DFT results

Formula  Space group  System  Functional  Result  experiment
ZnCu  Fd-3m  -  SevenNet-0 (machine-learned potential)  shear modulus (Hill average) 16.04 GPa; Young's modulus (Hill average) 45.82 GPa; elastic constant C11 117.5 GPa; elastic constant C12 100.1 GPa; elastic constant C44 24.16 GPa; Poisson's ratio (Hill average) 0.428  ZnCu (Pm-3m): shear modulus = 36.9 GPa (298 K, Hill average of single-crystal elastic constants, ultrasonic), Poisson's ratio = 0.356 (298 K, adiabatic, Hill average of single-crystal elastic constants, ultrasonic); ZnCu (bcc): Young's modulus = 98.067 GPa (polycrystal)
ScNiAl4(110) surface  P21/m  11.4 Å thick layer  r2SCAN  theoretical band gap 0.0 eV  -
Zr3Au(110) surface  P4/mmm  9.0 Å thick layer  HISS+SOC  work function 3.9 eV  -
SrCuBi  R3m  nickel dopant on a copper site (7-fold site), 1 out of 8  r2SCAN  substitution energy 0.3 eV  -